D022 NbNi3, after r2SCAN structural relaxation by PBEsol + Boltzmann transport with a constant mean free path (remark: the same calculation in r2SCAN missed its lab check) => ordinary weak-field Hall coefficient at 295 K (negative if electron-like) (field along a) 0.998 ×10⁻¹⁰ m³/C, ordinary weak-field Hall coefficient at 295 K (negative if electron-like) (field along c) 0.737 ×10⁻¹⁰ m³/C, ordinary weak-field Hall coefficient at 295 K (negative if electron-like) (averaged over directions) 0.911 ×10⁻¹⁰ m³/C
Sc3OsC4 in Immm, No. 71, r2SCAN-optimized geometry with lattice parameters a < b < c by r2SCAN + SOC + Boltzmann transport with a constant mean free path (remark: the same calculation in r2SCAN missed its lab check; the mean Hall coefficient's sign depends on the scattering that is assumed; so anisotropic that a polycrystal's value can lie far from the mean) => ordinary weak-field Hall coefficient at 295 K (negative if electron-like) (field along a) 0.964 ×10⁻¹⁰ m³/C, ordinary weak-field Hall coefficient at 295 K (negative if electron-like) (field along b) 2.50 ×10⁻¹⁰ m³/C, ordinary weak-field Hall coefficient at 295 K (negative if electron-like) (field along c) 1.45 ×10⁻¹⁰ m³/C, ordinary weak-field Hall coefficient at 295 K (negative if electron-like) (averaged over directions) 1.64 ×10⁻¹⁰ m³/C
LaNi2Sn2 in P4/nmm, No. 129, after r2SCAN structural relaxation by PBEsol + Boltzmann transport with a constant mean free path (remark: the same calculation in r2SCAN missed its lab check) => ordinary weak-field Hall coefficient at 295 K (negative if electron-like) (field along a) 0.973 ×10⁻¹⁰ m³/C, ordinary weak-field Hall coefficient at 295 K (negative if electron-like) (field along c) -0.567 ×10⁻¹⁰ m³/C, ordinary weak-field Hall coefficient at 295 K (negative if electron-like) (averaged over directions) 0.460 ×10⁻¹⁰ m³/C
K4P3 in Cmcm, No. 63, r2SCAN-optimized geometry with lattice parameters a < b < c by r2SCAN + Boltzmann transport with a constant relaxation time (remark: this method missed its lab check on Hall coefficients for a constant mean free path; without dispersion, so weakly bound layers or chains may lie too far apart; a component's sign depends on the scattering that is assumed; so anisotropic that a polycrystal's value can lie far from the mean; numerically unsure, as it hardly conducts in one direction) => ordinary weak-field Hall coefficient at 295 K (negative if electron-like) (field along a) 108 ×10⁻¹⁰ m³/C, ordinary weak-field Hall coefficient at 295 K (negative if electron-like) (field along b) -23.9 ×10⁻¹⁰ m³/C, ordinary weak-field Hall coefficient at 295 K (negative if electron-like) (field along c) 5.16 ×10⁻¹⁰ m³/C, ordinary weak-field Hall coefficient at 295 K (negative if electron-like) (averaged over directions) 29.8 ×10⁻¹⁰ m³/C
Lu3Ni8Al in P6_3/mmc, No. 194, after r2SCAN structural relaxation by r2SCAN + SOC + Boltzmann transport with a constant mean free path (remark: the same calculation in r2SCAN missed its lab check) => ordinary weak-field Hall coefficient at 295 K (negative if electron-like) (field along a) -0.940 ×10⁻¹⁰ m³/C, ordinary weak-field Hall coefficient at 295 K (negative if electron-like) (field along c) 12.8 ×10⁻¹⁰ m³/C, ordinary weak-field Hall coefficient at 295 K (negative if electron-like) (averaged over directions) 3.63 ×10⁻¹⁰ m³/C
ZrTi2O in Cmmm, r2SCAN structure, axes c < a < b by r2SCAN + SOC + Boltzmann transport with a constant relaxation time (remark: the same calculation in r2SCAN missed its lab check on Hall coefficients for a constant mean free path; the mean Hall coefficient's sign depends on the scattering that is assumed) => ordinary weak-field Hall coefficient at 295 K (negative if electron-like) (field along a) -1.15 ×10⁻¹⁰ m³/C, ordinary weak-field Hall coefficient at 295 K (negative if electron-like) (field along b) 4.66 ×10⁻¹⁰ m³/C, ordinary weak-field Hall coefficient at 295 K (negative if electron-like) (field along c) -1.88 ×10⁻¹⁰ m³/C, ordinary weak-field Hall coefficient at 295 K (negative if electron-like) (averaged over directions) 0.545 ×10⁻¹⁰ m³/C
LaCoSi3 in I4mm, No. 107, after r2SCAN structural relaxation by r2SCAN + SOC + Boltzmann transport with a constant mean free path (remark: the same calculation in r2SCAN missed its lab check) => ordinary weak-field Hall coefficient at 295 K (negative if electron-like) (field along a) 0.873 ×10⁻¹⁰ m³/C, ordinary weak-field Hall coefficient at 295 K (negative if electron-like) (field along c) 0.522 ×10⁻¹⁰ m³/C, ordinary weak-field Hall coefficient at 295 K (negative if electron-like) (averaged over directions) 0.756 ×10⁻¹⁰ m³/C
Pt2Al in Pnma, r2SCAN structure, axes b < a < c by PBEsol + Boltzmann transport with a constant mean free path (remark: the same calculation in r2SCAN missed its lab check; a component's sign depends on the scattering that is assumed) => ordinary weak-field Hall coefficient at 295 K (negative if electron-like) (field along a) 1.11 ×10⁻¹⁰ m³/C, ordinary weak-field Hall coefficient at 295 K (negative if electron-like) (field along b) 2.87 ×10⁻¹⁰ m³/C, ordinary weak-field Hall coefficient at 295 K (negative if electron-like) (field along c) -0.646 ×10⁻¹⁰ m³/C, ordinary weak-field Hall coefficient at 295 K (negative if electron-like) (averaged over directions) 1.11 ×10⁻¹⁰ m³/C
Heusler Cu2ScAl, after r2SCAN structural relaxation by PBEsol + Boltzmann transport with a constant mean free path (remark: the same calculation in r2SCAN missed its lab check) => ordinary weak-field Hall coefficient at 295 K (negative if electron-like) 2.65 ×10⁻¹⁰ m³/C
L12 NbRu3, after r2SCAN structural relaxation by r2SCAN + Boltzmann transport with a constant mean free path (remark: this method missed its lab check) => ordinary weak-field Hall coefficient at 295 K (negative if electron-like) 0.782 ×10⁻¹⁰ m³/C
Rh5B4 in P6_3/mmc, No. 194, after r2SCAN structural relaxation by LAK + Boltzmann transport with a constant mean free path (remark: the same calculation in r2SCAN missed its lab check; a component's sign depends on the scattering that is assumed) => ordinary weak-field Hall coefficient at 295 K (negative if electron-like) (field along a) 3.97 ×10⁻¹⁰ m³/C, ordinary weak-field Hall coefficient at 295 K (negative if electron-like) (field along c) 0.635 ×10⁻¹⁰ m³/C, ordinary weak-field Hall coefficient at 295 K (negative if electron-like) (averaged over directions) 2.86 ×10⁻¹⁰ m³/C
Bi2Nb3S6 in P6_3/mcm, No. 193, after r2SCAN structural relaxation by PBEsol + Boltzmann transport with a constant relaxation time (remark: the same calculation in r2SCAN missed its lab check on Hall coefficients for a constant mean free path) => ordinary weak-field Hall coefficient at 295 K (negative if electron-like) (field along a) 11.2 ×10⁻¹⁰ m³/C, ordinary weak-field Hall coefficient at 295 K (negative if electron-like) (field along c) 42.4 ×10⁻¹⁰ m³/C, ordinary weak-field Hall coefficient at 295 K (negative if electron-like) (averaged over directions) 21.6 ×10⁻¹⁰ m³/C
rock salt LaTe, after r2SCAN structural relaxation by PBEsol + Boltzmann transport with a constant mean free path (remark: the same calculation in r2SCAN missed its lab check; without dispersion, so weakly bound layers or chains may lie too far apart) => ordinary weak-field Hall coefficient at 295 K (negative if electron-like) -3.28 ×10⁻¹⁰ m³/C
aurostibite (AuSb2), after r2SCAN structural relaxation by HSE06 + Boltzmann transport with a constant mean free path (remark: the same calculation in r2SCAN missed its lab check) => ordinary weak-field Hall coefficient at 295 K (negative if electron-like) -1.03 ×10⁻¹⁰ m³/C
Zr2Ni2Sn in P4_2/mnm, No. 136, after r2SCAN structural relaxation by r2SCAN + SOC + Boltzmann transport with a constant mean free path (remark: the same calculation in r2SCAN missed its lab check; the mean Hall coefficient's sign depends on the scattering that is assumed) => ordinary weak-field Hall coefficient at 295 K (negative if electron-like) (field along a) -5.02 ×10⁻¹⁰ m³/C, ordinary weak-field Hall coefficient at 295 K (negative if electron-like) (field along c) 8.36 ×10⁻¹⁰ m³/C, ordinary weak-field Hall coefficient at 295 K (negative if electron-like) (averaged over directions) -0.563 ×10⁻¹⁰ m³/C
Pd2Ga in Pnma, No. 62, r2SCAN-optimized geometry with lattice parameters b < a < c by HSE06 + Boltzmann transport with a constant mean free path (remark: the same calculation in r2SCAN missed its lab check) => ordinary weak-field Hall coefficient at 295 K (negative if electron-like) (field along a) 0.846 ×10⁻¹⁰ m³/C, ordinary weak-field Hall coefficient at 295 K (negative if electron-like) (field along b) 0.261 ×10⁻¹⁰ m³/C, ordinary weak-field Hall coefficient at 295 K (negative if electron-like) (field along c) 0.606 ×10⁻¹⁰ m³/C, ordinary weak-field Hall coefficient at 295 K (negative if electron-like) (averaged over directions) 0.571 ×10⁻¹⁰ m³/C
La3Pd4Ge4 in Immm, r2SCAN structure, axes a < b < c by r2SCAN + Boltzmann transport with a constant relaxation time (remark: this method missed its lab check on Hall coefficients for a constant mean free path; so anisotropic that a polycrystal's value can lie far from the mean) => ordinary weak-field Hall coefficient at 295 K (negative if electron-like) (field along a) 4.37 ×10⁻¹⁰ m³/C, ordinary weak-field Hall coefficient at 295 K (negative if electron-like) (field along b) 3.38 ×10⁻¹⁰ m³/C, ordinary weak-field Hall coefficient at 295 K (negative if electron-like) (field along c) -1.44 ×10⁻¹⁰ m³/C, ordinary weak-field Hall coefficient at 295 K (negative if electron-like) (averaged over directions) 2.10 ×10⁻¹⁰ m³/C
Ba5Ga5Sn in P-6m2, No. 187, after r2SCAN structural relaxation by r2SCAN + Boltzmann transport with a constant mean free path (remark: this method missed its lab check; may not be converged) => ordinary weak-field Hall coefficient at 295 K (negative if electron-like) (field along a) 15.0 ×10⁻¹⁰ m³/C, ordinary weak-field Hall coefficient at 295 K (negative if electron-like) (field along c) -3.54 ×10⁻¹⁰ m³/C, ordinary weak-field Hall coefficient at 295 K (negative if electron-like) (averaged over directions) 8.80 ×10⁻¹⁰ m³/C
Zr3O in R32, No. 155, after r2SCAN structural relaxation by HSE06 + Boltzmann transport with a constant mean free path (remark: the same calculation in r2SCAN missed its lab check; so anisotropic that a polycrystal's value can lie far from the mean) => ordinary weak-field Hall coefficient at 295 K (negative if electron-like) (field along a) -8.24 ×10⁻¹⁰ m³/C, ordinary weak-field Hall coefficient at 295 K (negative if electron-like) (field along c) -5.59 ×10⁻¹⁰ m³/C, ordinary weak-field Hall coefficient at 295 K (negative if electron-like) (averaged over directions) -7.36 ×10⁻¹⁰ m³/C
Mo2Ni6P3 in Pmmn, No. 59, crystal structure from r2SCAN, cell edges a, c, b in order of increasing length by PBEsol + Boltzmann transport with a constant relaxation time (remark: the same calculation in r2SCAN missed its lab check on Hall coefficients for a constant mean free path) => ordinary weak-field Hall coefficient at 295 K (negative if electron-like) (field along a) 0.738 ×10⁻¹⁰ m³/C, ordinary weak-field Hall coefficient at 295 K (negative if electron-like) (field along b) 7.38 ×10⁻¹⁰ m³/C, ordinary weak-field Hall coefficient at 295 K (negative if electron-like) (field along c) 2.12 ×10⁻¹⁰ m³/C, ordinary weak-field Hall coefficient at 295 K (negative if electron-like) (averaged over directions) 3.41 ×10⁻¹⁰ m³/C
L21 YAg2In, after r2SCAN structural relaxation by HSE06 + Boltzmann transport with a constant mean free path (remark: the same calculation in r2SCAN missed its lab check; the mean Hall coefficient's sign depends on the scattering that is assumed) => ordinary weak-field Hall coefficient at 295 K (negative if electron-like) 0.409 ×10⁻¹⁰ m³/C
SrPt2As2 in P2_1/c, No. 14, relaxed using the r2SCAN functional, b the shortest axis and a the longest by LAK + Boltzmann transport with a constant mean free path (remark: the same calculation in r2SCAN missed its lab check; a component's sign depends on the scattering that is assumed; so anisotropic that a polycrystal's value can lie far from the mean) => ordinary weak-field Hall coefficient at 295 K (negative if electron-like) (averaged over directions) -0.027 ×10⁻¹⁰ m³/C
B2 LuIr in Pm-3m, No. 221, after r2SCAN structural relaxation by LAK + Boltzmann transport with a constant relaxation time (remark: the same calculation in r2SCAN missed its lab check on Hall coefficients for a constant mean free path; the mean Hall coefficient's sign depends on the scattering that is assumed) => ordinary weak-field Hall coefficient at 295 K (negative if electron-like) 8.67 ×10⁻¹⁰ m³/C
YAgSn in P63mc, r2SCAN structure by r2SCAN + SOC + Boltzmann transport with a constant relaxation time (remark: the same calculation in r2SCAN missed its lab check on Hall coefficients for a constant mean free path; the mean Hall coefficient's sign depends on the scattering that is assumed; so anisotropic that a polycrystal's value can lie far from the mean) => ordinary weak-field Hall coefficient at 295 K (negative if electron-like) (field along a) 43.5 ×10⁻¹⁰ m³/C, ordinary weak-field Hall coefficient at 295 K (negative if electron-like) (field along c) 70.4 ×10⁻¹⁰ m³/C, ordinary weak-field Hall coefficient at 295 K (negative if electron-like) (averaged over directions) 52.5 ×10⁻¹⁰ m³/C
Ba3Al5 in P6_3/mmc, No. 194, after r2SCAN structural relaxation by LAK + Boltzmann transport with a constant relaxation time (remark: the same calculation in r2SCAN missed its lab check on Hall coefficients for a constant mean free path; the mean Hall coefficient's sign depends on the scattering that is assumed) => ordinary weak-field Hall coefficient at 295 K (negative if electron-like) (field along a) 2.35 ×10⁻¹⁰ m³/C, ordinary weak-field Hall coefficient at 295 K (negative if electron-like) (field along c) -11.2 ×10⁻¹⁰ m³/C, ordinary weak-field Hall coefficient at 295 K (negative if electron-like) (averaged over directions) -2.18 ×10⁻¹⁰ m³/C
La3Pt2 in R-3, No. 148, after r2SCAN structural relaxation by LAK + Boltzmann transport with a constant relaxation time (remark: the same calculation in r2SCAN missed its lab check on Hall coefficients for a constant mean free path; the mean Hall coefficient's sign depends on the scattering that is assumed) => ordinary weak-field Hall coefficient at 295 K (negative if electron-like) (field along a) 0.285 ×10⁻¹⁰ m³/C, ordinary weak-field Hall coefficient at 295 K (negative if electron-like) (field along c) 5.14 ×10⁻¹⁰ m³/C, ordinary weak-field Hall coefficient at 295 K (negative if electron-like) (averaged over directions) 1.90 ×10⁻¹⁰ m³/C
LaCu2Sn2 in P4/nmm, No. 129, after r2SCAN structural relaxation by LAK + Boltzmann transport with a constant relaxation time (remark: the same calculation in r2SCAN missed its lab check on Hall coefficients for a constant mean free path) => ordinary weak-field Hall coefficient at 295 K (negative if electron-like) (field along a) 3.74 ×10⁻¹⁰ m³/C, ordinary weak-field Hall coefficient at 295 K (negative if electron-like) (field along c) 1.78 ×10⁻¹⁰ m³/C, ordinary weak-field Hall coefficient at 295 K (negative if electron-like) (averaged over directions) 3.09 ×10⁻¹⁰ m³/C
Y3Ni7B2 in P63/mmc, r2SCAN structure by HSE06 + Boltzmann transport with a constant relaxation time (remark: the same calculation in r2SCAN missed its lab check on Hall coefficients for a constant mean free path) => ordinary weak-field Hall coefficient at 295 K (negative if electron-like) (field along a) -3.77 ×10⁻¹⁰ m³/C, ordinary weak-field Hall coefficient at 295 K (negative if electron-like) (field along c) -5.23 ×10⁻¹⁰ m³/C, ordinary weak-field Hall coefficient at 295 K (negative if electron-like) (averaged over directions) -4.26 ×10⁻¹⁰ m³/C
Sr3Ag2 in R-3, No. 148, after r2SCAN structural relaxation by LAK + Boltzmann transport with a constant relaxation time (remark: the same calculation in r2SCAN missed its lab check on Hall coefficients for a constant mean free path) => ordinary weak-field Hall coefficient at 295 K (negative if electron-like) (field along a) -5.47 ×10⁻¹⁰ m³/C, ordinary weak-field Hall coefficient at 295 K (negative if electron-like) (field along c) -6.75 ×10⁻¹⁰ m³/C, ordinary weak-field Hall coefficient at 295 K (negative if electron-like) (averaged over directions) -5.90 ×10⁻¹⁰ m³/C
Hf3Si2 in P4/mbm, No. 127, after r2SCAN structural relaxation by HSE06 + Boltzmann transport with a constant relaxation time (remark: the same calculation in r2SCAN missed its lab check on Hall coefficients for a constant mean free path; a component's sign depends on the scattering that is assumed) => ordinary weak-field Hall coefficient at 295 K (negative if electron-like) (field along a) -1.16 ×10⁻¹⁰ m³/C, ordinary weak-field Hall coefficient at 295 K (negative if electron-like) (field along c) 3.35 ×10⁻¹⁰ m³/C, ordinary weak-field Hall coefficient at 295 K (negative if electron-like) (averaged over directions) 0.346 ×10⁻¹⁰ m³/C
AuCu3-type ScPd3 by RPBE + Boltzmann transport with electron-phonon scattering (remark: the same calculation in r2SCAN missed its lab check on Hall coefficients for a constant mean free path) => ordinary weak-field Hall coefficient at 295 K (negative if electron-like) 0.416 ×10⁻¹⁰ m³/C, phonon-limited Hall mobility at 295 K 3.3 cm²/(V s)
AgBi6S9 in C2/m, No. 12, r2SCAN-optimized geometry with lattice parameters b < a < c by LAK + Boltzmann transport with a constant relaxation time (remark: the same calculation in r2SCAN missed its lab check on Hall coefficients for a constant mean free path; without dispersion, so weakly bound layers or chains may lie too far apart; a component's sign depends on the scattering that is assumed; so anisotropic that a polycrystal's value can lie far from the mean; numerically unsure, as it hardly conducts in one direction) => ordinary weak-field Hall coefficient at 295 K (negative if electron-like) (averaged over directions) -30.9 ×10⁻¹⁰ m³/C